Simulation summary

vdW-DF2 predicts that Al3ZnPd4La2 in C222 has an average DOS within approximately ±0.4 eV of the Fermi level of 0.687 states/eV per atom.

LDA gives a neutral vacancy on the F sublattice (VF) (site 1 of 6) in CaSb2F12 in C2 (45-atom supercell) a M_tot per cell of 1 μB and a largest atomic spin magnetic moment of 0.529 μB.

r²SCAN+D3(BJ)-ATM gives a neutral Ta-on-Nb antisite (TaNb) in Nb2Ta6CN3 in P2/m (24 atoms per supercell, pure elements as reference) (remark: doubtful: it includes the strain energy of another functional's geometry) an energy of formation of -0.04 eV.

PET-OMat-S (machine-learned potential) gives Bi substituting for Te (site 1 of 2) in MgCu2SiSTe3 in Cm (1 in 12) a substitutional energy of 1.41 eV.

SevenNet-l3i5 (machine-learned potential) gives TaTi5N6 in C2/m a volume of 9.8 Å3/atom.

PBEsol predicts that a neutral Ti-on-Nb antisite (TiNb) (next to 8 Nb) in Nb5Ta2Ti in I4/mmm (32 atoms per supercell, pure elements as reference) has an energy of formation of 0.19 eV.

HSE06 gives the WCa2O5(001) surface in C2 (10.7 Å slab) a conduction band minimum below the vacuum level of 1.25 eV.

TASK predicts that Cr2Ir3B5 in Imm2 has an average DOS within approximately ±0.4 eV of the Fermi level of 0.472 states/eV per atom.

optB88-vdW gives Au4PtY5 in P4/mmm (remark: doubtful: it includes the strain energy of another functional's geometry) a formation energy from the elements of -1.03 eV/atom.

PET-OMat-S (machine-learned potential) gives the Sn2IrLa6(10-10) surface in P-62m (22.0 Å slab) a surface formation energy of 0.65 J/m².

r²SCAN predicts that AgScSr2Te4 in P2/m has a θD from the mean sound velocity of 203.8 K.

r²SCAN+SOC predicts that the PdIrGe2(100) surface in Pmn21 (3.6 Å slab) has an average DOS within approximately ±0.2 eV of the Fermi level of 0.553 states/eV per atom.

rVV10 gives the monoclinic aluminum orthoniobate(110) surface (3.6 Å slab) a VBM depth below vacuum of 7.37 eV.

evGW0@r²SCAN predicts that a 2D sheet of Ga2TeS in P63mc (2-layer stack) has a theoretical energy gap of 1.84 eV.

SevenNet-0 (machine-learned potential) predicts that In2Ag2GeO6 in C2/m has an isotropic shear modulus μ (Hill approximation) of 24.69 GPa, a VRH Young's modulus of 67.71 GPa, a Poisson's ratio (Hill) of 0.371, a longitudinal wave velocity of the polycrystalline aggregate of 4.484 km s⁻¹, a polycrystalline transverse sound velocity of 2.030 km s⁻¹ and a θD from the mean sound velocity of 273.5 K.

HSE06 predicts that the K3F2Br(100) surface in Immm (12.8 Å slab) has a conduction band minimum below the vacuum level of 1.03 eV.

r²SCAN+rVV10 predicts that a neutral Cr-on-Ti antisite (site 4 of 4) in Ti4Cr2C3N3 in P3m1 (48-atom cell, from the pure elements) has an energy of formation of 2.65 eV.

PBEsol predicts that a neutral F self-interstitial (F_i) in low-cristobalite beryllium difluoride (48-atom supercell) has a M_tot per cell of 1 μB and a largest atomic spin magnetic moment of 0.309 μB.

PBEsol predicts that TaTi2Si4Ge2 in C2 has an average DOS within approximately ±0.4 eV of the Fermi level of 0.322 states/eV per atom, an isotropic shear modulus μ (Hill approximation) of 131.3 GPa, a VRH Young's modulus of 309.0 GPa, an ω_max(Γ) of the simulation cell of 385.3 cm-1, a Ti2TaGe6–Ti2TaSi6 mixing energy (C222 endmembers as reference) of 14.06 meV atom⁻¹ and a Poisson's ratio (Hill) of 0.177.

HSE06 predicts that the (100) surface of FeCo4Ni8 in C2/m (11.6 Å film) has a theoretical energy gap of 0.00 eV.

r²SCAN+D3(BJ) gives the Mg6S5Se(010) surface in C2/m (11.1 Å slab) a conduction band minimum below the vacuum level of 3.01 eV.

r²SCAN+rVV10 predicts that Sr3As2 in Immm has a volume of 39.8 Å3/atom.

PET-OMAD-S (machine-learned potential) predicts that the (100) surface of Ba2CaReO6 in I4/m (11.8 Å film) has a surface formation energy of 0.92 J/m².

optPBE-vdW gives Zn-site Sb (SbZn) in barium zinc diphosphate in P-1 (1-in-4 replacement) a M_tot per cell of 1 μB and a largest atomic spin magnetic moment of 0.386 μB.